When W5Ag3 in Immm is calculated with PBEsol, the atomic volume is 15.9 Å³ per atom.